First-principles data

According to DFT-PBEsol, indium and tantalum co-doped Hf₀.₅Zr₀.₅O₂, monoclinic P21/c polymorph, 12.5% and 12.5% of cation sites respectively (zero external stress, random alloy modelled by one Hf₁₂Zr₁₂In₄Ta₄O₆₄ SQS) (remark: not checked against measurements) has a shortest edge of the pseudocubic cell of 5.104 Å, a middle edge of the pseudocubic cell of 5.185 Å and a longest edge of the pseudocubic cell of 5.279 Å. According to DFT (LDA), the antipolar Pbca phase of HfO₂ with 6.25% Si substitution on the cation sublattice (-2% biaxial strain relative to the polar phase's (001) plane, lowest-energy orientation for this phase, one Hf₃₀Si₂O₆₄ SQS cell) (remark: not checked against measurements) has a shortest edge of the pseudocubic cell of 4.849 Å, a middle edge of the pseudocubic cell of 5.040 Å and a longest edge of the pseudocubic cell of 5.103 Å.